{"compound": "Y3GeSe2", "space_group": "C2/m, #12", "method": "r2SCAN+SOC", "electronic DOS in a window of about ±0.4 eV centered on the Fermi energy [states/eV per atom]": 0.295}
{"compound": "ordered AgBr0.5I0.75Cl0.75", "space_group": "Cm, #8", "method": "TPSS", "electronic DOS in a window of about ±0.4 eV centered on the Fermi energy [states/eV per atom]": 0.611}
{"compound": "Ca2CoNiN2", "space_group": "Pmmm, #47", "method": "r2SCAN+rVV10", "electronic DOS in a window of about ±0.4 eV centered on the Fermi energy [states/eV per atom]": 0.554}
{"compound": "MoSn2", "space_group": "I4/mcm", "method": "mBEEF", "electronic DOS in a window of about ±0.4 eV centered on the Fermi energy [states/eV per atom]": 0.446}
{"compound": "Rh6CuNiAl4", "space_group": "I4/mmm, #139", "method": "AM05", "electronic DOS in a window of about ±0.4 eV centered on the Fermi energy [states/eV per atom]": 0.741, "DOS spin polarization near E_F [%]": -27.92, "max. atomic spin moment m_s [μB]": 0.865}
{"compound": "TaW2N3", "space_group": "P63mc, #186", "method": "PBEsol", "electronic DOS in a window of about ±0.4 eV centered on the Fermi energy [states/eV per atom]": 0.674}
{"compound": "HfAuAl", "space_group": "Amm2, #38", "method": "mBEEF", "remark": "doubtful: the cells may differ in a second way, such as a distortion that only some of them made, so their differences needn't come from the stated change", "electronic DOS in a window of about ±0.4 eV centered on the Fermi energy [states/eV per atom]": 0.503}
{"compound": "manganese copper nitride", "space_group": "P-4m2, #115", "method": "HSE06", "electronic DOS in a window of about ±0.4 eV centered on the Fermi energy [states/eV per atom]": 0.314, "max. atomic spin moment m_s [μB]": 3.837, "measured": "Mn3CuN (tetragonal, P4/mmm): ordered moment = 1.12 μB (for Mn, Mn III site, approximate)"}
{"compound": "Sr3HfTi2Pt6", "space_group": "Cmmm", "method": "r2SCAN", "electronic DOS in a window of about ±0.4 eV centered on the Fermi energy [states/eV per atom]": 0.586, "highest Γ-point phonon frequency of the simulation cell [cm^-1]": 246.5, "ΔH_mix relative to SrHfPt2 (P4/mmm) and SrTiPt2 (P4/mmm) [meV atom⁻¹]": 4.502}
{"compound": "disodium diselenide", "space_group": "P63/mmc, #194", "system": "on the lattice of NaS", "method": "PBEsol+D3", "electronic DOS in a window of about ±0.4 eV centered on the Fermi energy [states/eV per atom]": 0.367}
{"compound": "ordered Ta0.5Nb2.5V2", "space_group": "Amm2, #38", "method": "PBEsol", "electronic DOS in a window of about ±0.4 eV centered on the Fermi energy [states/eV per atom]": 1.508, "highest Γ-point phonon frequency of the simulation cell [cm^-1]": 237.9, "ΔH_mix relative to Ta3V2 (I4/mmm) and Nb3V2 (I4/mmm) [meV atom⁻¹]": 2.956}
{"compound": "MgLaScZrO", "space_group": "Pmmm", "method": "r2SCAN", "electronic DOS in a window of about ±0.4 eV centered on the Fermi energy [states/eV per atom]": 0.732, "highest Γ-point phonon frequency of the simulation cell [cm^-1]": 416.4}
{"compound": "A15 Mo3Pt", "method": "LDA", "electronic DOS in a window of about ±0.4 eV centered on the Fermi energy [states/eV per atom]": 0.936}
{"compound": "V5Ni", "space_group": "P-1, #2", "method": "HSE06", "electronic DOS in a window of about ±0.4 eV centered on the Fermi energy [states/eV per atom]": 0.694}
{"compound": "TiTa2W3N6", "space_group": "P3m1, #156", "method": "HSE06", "electronic DOS in a window of about ±0.4 eV centered on the Fermi energy [states/eV per atom]": 0.271}
{"compound": "W2Mo3", "space_group": "Fmmm", "method": "optB86b-vdW", "electronic DOS in a window of about ±0.4 eV centered on the Fermi energy [states/eV per atom]": 0.580}
{"compound": "ordered Ba0.25Sr0.75CuSb", "space_group": "C2/m, #12", "method": "r2SCAN", "electronic DOS in a window of about ±0.4 eV centered on the Fermi energy [states/eV per atom]": 0.162, "highest Γ-point phonon frequency of the simulation cell [cm^-1]": 182.0, "ΔH_mix relative to BaCuSb (P63/mmc) and SrCuSb (P63/mmc) [meV atom⁻¹]": 4.909}
{"compound": "LaNiN2", "space_group": "P4/mmm, #123", "method": "HSE03", "electronic DOS in a window of about ±0.4 eV centered on the Fermi energy [states/eV per atom]": 0.675, "highest Γ-point phonon frequency of the simulation cell [cm^-1]": 680.7}
{"compound": "Ni3Sb", "space_group": "P63/mmc, #194", "method": "PBEsol+SOC", "electronic DOS in a window of about ±0.4 eV centered on the Fermi energy [states/eV per atom]": 0.807}
{"compound": "Co2PdPt", "space_group": "P4/mmm, #123", "method": "PBEsol+SOC", "electronic DOS in a window of about ±0.4 eV centered on the Fermi energy [states/eV per atom]": 1.263, "max. atomic spin moment m_s [μB]": 1.882, "maximum absolute local orbital moment [μB]": 0.111}
{"compound": "Nb3WO8", "space_group": "Pm-3m, #221", "system": "+1.6% uniaxial strain along [111]", "method": "PBEsol", "electronic DOS in a window of about ±0.4 eV centered on the Fermi energy [states/eV per atom]": 1.040, "energy relative to the unstrained structure [meV atom⁻¹]": 0.866, "longitudinal stress in uniaxial tension (+) or compression (−) [GPa]": 2.266}
{"compound": "Ni3SnN", "space_group": "Pm-3m, #221", "method": "WC", "electronic DOS in a window of about ±0.4 eV centered on the Fermi energy [states/eV per atom]": 0.647}
{"compound": "Ag2In3Sn", "space_group": "Fmm2", "method": "TPSS", "electronic DOS in a window of about ±0.4 eV centered on the Fermi energy [states/eV per atom]": 0.368}
{"compound": "ordered LaAu2Zn0.5Cd1.5", "space_group": "C222, #21", "method": "r2SCAN+D3(BJ)-ATM", "electronic DOS in a window of about ±0.4 eV centered on the Fermi energy [states/eV per atom]": 0.495, "ΔH_mix relative to LaAu2Zn2 (I4/mmm) and LaAu2Cd2 (I4/mmm) [meV atom⁻¹]": 8.536}